{"compound": "Ga2Se3", "space_group": "Pnma", "lab value": "Ga2Se3 (β, Cc): band gap 1.98 eV (300 K, indirect, optical absorption)", "method": "PBE0", "calculated E_gap [eV]": 2.76}
{"compound": "PrCo₂B₂", "space_group": "I4/mmm", "method": "DFT-PBEsol", "average volume per atom [A^3/atom]": 11.9}